First-principles data

Sr₂MnTcO₆ (P-3m1, trigonal); r2SCAN+U; enthalpy of formation -2.48 eV/atom